DFT results

Au4CuBi4 in I-42m, at 2 GPa / GGA-PBEsol / density of states within about 0.2 eV of the Fermi level 0.457 states/eV per atom
CaN2Zr in #166 / PET-OMAD-S (machine-learned potential) / bulk modulus 164 GPa